* fluorinated β-Ga$_{2}$O$_{3}$ (010) surface with an F coverage of 11.6 nm⁻², reaction Ga(acac)2* + F* + Sn(acac)2(g) → Ga(acac)3* + SnF(acac)(g) at a top Ga atom (originally bonded to 3 F and 2 O), A = 1.37 nm² per surface cell: ωB97M-V//r2SCAN+rVV10 (remark: not checked against measurements; a state may be metastable; crowded by its periodic images; the surface is metastable, as it has a lower form) reaction energy of the ligand's uptake 0.17 eV
* gas-phase reaction Ru(EtCp)(dmpd) + Si(OH)4 → Ru(OSi(OH)3)(dmpd) + EtCpH, second reactant: a molecular model of a silanol, in a model with no Si-H; surface modeled: silica; EtCpH: 1-ethylcyclopentadiene, dmpd: 2,4-dimethylpentadienyl: r2SCAN-D4//ωB97X-D3(BJ) (remark: not checked against measurements; the saddle lies below the separated products; part of the path wasn't followed, so the barrier may be higher) activation enthalpy at 298 K (from separated reactants, singlet path) 113.5 kJ/mol